DFT results

- Li4Ba3P4 (Immm, No. 71): r2SCAN shifted to the HSE06 gap RI at 589 nm (along a) 3.02, refractive index n along [010] at λ = 589 nm 3.22, refractive index at 589 nm for light polarized along c 3.05
- PrAs2 (P21/c): r2SCAN shifted to the HSE06 gap refractive index (589 nm, nearly ⊥ bc plane) 4.10, principal refractive index at 589 nm (axis inclined 5° to c) 4.14, refractive index n along [010] at λ = 589 nm 4.51
- Tl2BaUCl8 (Pmmm, No. 47): r2SCAN+rVV10 shifted to the HSE06 gap RI at 589 nm (along a) 1.90, refractive index n along [010] at λ = 589 nm 1.93, refractive index at 589 nm for light polarized along c 1.92
- Tl3TbEr2Te6 (C2/m, No. 12): r2SCAN+rVV10 shifted to the HSE06 gap refractive index n along [010] at λ = 589 nm 3.47, RI at 589 nm (along a) 3.47, refractive index at 589 nm normal to the ab plane 3.55
- LuBiO3 (Pnma): r2SCAN shifted to the HSE06 gap + spin-orbit coupling RI at 589 nm (along a) 2.38, refractive index n along [010] at λ = 589 nm 2.43, refractive index at 589 nm for light polarized along c 2.47
- YAsO3 (R-3, No. 148): r2SCAN+rVV10 shifted to the HSE06 gap n_o(589 nm) 1.90, refractive index at 589 nm for light polarized along c 1.84
- Rb2EuMgBi2 (P-4m2, No. 115): r2SCAN+rVV10 shifted to the HSE06 gap n_o(589 nm) 2.89, refractive index at 589 nm for light polarized along c 2.77
- Cs2LiVS4 (Fddd): r2SCAN+rVV10 shifted to the HSE06 gap RI at 589 nm (along a) 2.31, refractive index n along [010] at λ = 589 nm 2.22, refractive index at 589 nm for light polarized along c 2.21
- CsTl2FeCl5 (I4/mcm, No. 140): r2SCAN+U+rVV10 shifted to the HSE06 gap n_o(589 nm) 1.97, refractive index at 589 nm for light polarized along c 1.94
- C12H14Cl2O5S (P-1, No. 2): r2SCAN+rVV10 shifted to the HSE06 gap index of refraction at 11° to the b-axis for a wavelength of 589 nm 1.65, refractive index at 589 nm in a direction 12° from the a axis 1.87, principal refractive index at 589 nm (axis inclined 34° to c) 1.89
- C5H6N4O (P2_1/c, No. 14): r2SCAN+rVV10 shifted to the HSE06 gap refractive index at 589 nm in a direction 24° from the a axis 1.56, refractive index n along [010] at λ = 589 nm 2.03, principal refractive index at 589 nm (axis inclined 35° to c) 2.09
- C10H14 (P21/c): r2SCAN+rVV10 shifted to the HSE06 gap refractive index at 589 nm in a direction 46° from the a axis 1.57, refractive index n along [010] at λ = 589 nm 1.80, principal refractive index at 589 nm (axis inclined 10° to c) 1.98
- TaP4S6Cl5 (P-1, No. 2): r2SCAN+rVV10 shifted to the HSE06 gap refractive index at 589 nm in a direction 9° from the a axis 2.28, principal refractive index at 589 nm (axis inclined 15° to c) 2.34, refractive index at 589 nm nearly normal to the ac plane 2.53
- Sr2GaO3Cl (P4/nmm): r2SCAN shifted to the HSE06 gap n_o(589 nm) 1.88, refractive index at 589 nm for light polarized along c 1.87
- MgMn3I8 (R-3m, No. 166): r2SCAN+U+rVV10 shifted to the HSE06 gap n_o(589 nm) 2.25, refractive index at 589 nm for light polarized along c 2.18
- Tm2ZnS4 (Pnma, No. 62): r2SCAN shifted to the HSE06 gap RI at 589 nm (along a) 2.42, refractive index n along [010] at λ = 589 nm 2.44, refractive index at 589 nm for light polarized along c 2.43